{"formula": "NaNbS2", "sg": "P63/mmc", "xc": "HSE06", "theoretical minimum direct band gap [eV]": 1.75}
{"formula": "SrBe2N2", "sg": "I4/mcm", "xc": "HSE06", "theoretical minimum direct band gap [eV]": 3.26}
{"formula": "RbLiSiF6", "sg": "F-43m", "xc": "HSE06", "theoretical minimum direct band gap [eV]": 9.98}
{"formula": "Cu2CdO3", "sg": "Pmmn", "xc": "r2SCAN", "theoretical minimum direct band gap [eV]": 0.94}
{"formula": "Gd2Be2O5", "sg": "C2/c", "xc": "PBE", "theoretical minimum direct band gap [eV]": 3.04}
{"formula": "MgZnBe2Se4", "sg": "Pm", "xc": "r2SCANh", "theoretical minimum direct band gap [eV]": 3.63, "theoretical density [g/cm^3]": 4.26, "energy relative to the most stable decomposition products [meV atom⁻¹]": 49}
{"formula": "lithium chromium titanate", "sg": "Imma", "xc": "HSE06", "theoretical minimum direct band gap [eV]": 3.63}
{"formula": "Mn2TeO6", "sg": "P2", "xc": "r2SCAN+U", "theoretical minimum direct band gap [eV]": 0.42}
{"formula": "CsNbSe3", "sg": "P63mc", "xc": "HSEsol", "theoretical minimum direct band gap [eV]": 0.62, "theoretical density [g/cm^3]": 5.12}
{"formula": "LiCu3HfSe4", "sg": "P-43m", "xc": "PBE", "theoretical minimum direct band gap [eV]": 1.50}
{"formula": "Ba2AgSb", "sg": "Fm-3m", "xc": "HSEsol", "theoretical minimum direct band gap [eV]": 0.86, "theoretical density [g/cm^3]": 6.02, "energy relative to the most stable decomposition products [meV atom⁻¹]": 47}
{"formula": "IrSeBr", "sg": "R-3", "xc": "HSE06", "theoretical minimum direct band gap [eV]": 1.95}